DFT results

When Cd at the Ta position (CdTa) in monoclinic lanthanum tantalate (P2₁/c, #14) (substitution level 1/4) is calculated with r²SCAN, the cell length a is 7.656 Å, the lattice parameter b is 5.615 Å, the c is 7.948 Å, the ⟨d⟩ from the doped site to its 6 NNs is 2.207 Å and the change in average atomic volume is 2.803 %. We ran GGA-PBEsol on a (111)-oriented film of GaRh₃ (~13 Å thick) and found that its cell length a is 5.359 Å, its mean nearest-neighbour distance is 2.640 Å and its thickness between the outermost atoms is 11.01 Å. We ran r²SCAN on InBaP (Pnma, #62) and found that its cell length a is 7.713 Å, its lattice parameter b is 5.031 Å, its c is 9.416 Å, its mass density is 5.147 g/cc, its mean nearest-neighbour distance is 2.809 Å and its shortest interatomic contact is 2.609 Å. We ran r²SCAN on Sc substituting for Hf in HfPt2Ni (P4/mmm) (1 in 8) and found that its cell length a is 3.933 Å, its c is 3.874 Å, its ⟨d⟩ from the doped site to its 12 NNs is 2.773 Å and its change in average atomic volume is -0.338 %. When Ir at the Pt position (Ir_Pt) (site 1 of 4) in AgPt₉V₂ (P4/mmm, #123) (substitution level 1/18) is calculated with r²SCAN, the cell length a is 3.906 Å, the c is 11.78 Å, the ⟨d⟩ from the doped site to its 12 NNs is 2.804 Å and the change in average atomic volume is -0.385 %. We ran r²SCAN on Pt at the Ag position (PtAg) in AlHg₂AgTe₄ (I4̄2m, #121) (substitution level 1/4) and found that its cell length a is 6.500 Å, its c is 12.38 Å, its ⟨d⟩ from the doped site to its 4 NNs is 2.645 Å and its change in average atomic volume is -1.126 %. We ran r²SCAN on Ge at the P position (GeP) (site 3 of 4) in In₄P₂AsSb (Cm, #8) (substitution level 1/8) and found that its cell length a is 28.52 Å, its lattice parameter b is 4.298 Å, its c is 7.548 Å, its ⟨d⟩ from the doped site to its 4 NNs is 2.600 Å and its change in average atomic volume is 0.677 %. We ran r²SCAN on Nb at the Re position (NbRe) in double perovskite ReCa₃O₆ (substitution level 1/4) and found that its cell length a is 5.533 Å, its lattice parameter b is 5.817 Å, its c is 9.726 Å, its ⟨d⟩ from the doped site to its 6 NNs is 1.996 Å and its change in average atomic volume is 0.545 %. When BaInCrF6 (P3m1) is calculated with r²SCAN, the cell length a is 5.756 Å and the c is 4.661 Å. We ran r²SCAN on Ga₂In₂ScN₅ (Cm, #8) and found that its cell length a is 11.11 Å, its lattice parameter b is 3.363 Å and its c is 8.300 Å. When B substituting for Pt in 1T-PtSe2 (P-3m1) (1 in 9) is calculated with rVV10, the cell length a is 3.768 Å, the c is 5.218 Å, the ⟨d⟩ from the doped site to its 6 NNs is 2.400 Å and the change in average atomic volume is -1.940 %. We ran r²SCAN on Cl at the C position (ClC) in InMo₄GeC₂ (P6̄m2, #187) (substitution level 1/8) and found that its cell length a is 3.179 Å, its c is 13.23 Å, its ⟨d⟩ from the doped site to its 6 NNs is 2.559 Å and its change in average atomic volume is 3.655 %. We ran HSE on Se at the O position (SeO) (3-fold site) in orthorhombic perovskite cadmium metastannate (dopant: Se, 8.33%) and found that its cell length a is 5.791 Å, its lattice parameter b is 7.985 Å, its c is 5.672 Å, its ⟨d⟩ from the doped site to its 3 NNs is 2.519 Å and its change in average atomic volume is 8.406 %. When AlCuSTe (I2₁2₁2₁, #24) is calculated with r²SCAN, the cell length a is 5.679 Å, the lattice parameter b is 5.692 Å and the c is 11.19 Å. We ran r²SCAN on As substituting for Sn in antiperovskite Co3SnC (Pm-3m) (1 in 7) and found that its cell length a is 3.818 Å, its ⟨d⟩ from the doped site to its 12 NNs is 2.663 Å and its change in average atomic volume is -0.500 %. We ran r²SCAN on Zr at the La position (ZrLa) in FeLa₂LiO₆ (R3̄, #148) (substitution level 1/8) (remark: not the ground state) and found that its cell length a is 5.455 Å, its c is 13.08 Å and its change in average atomic volume is 0.197 %.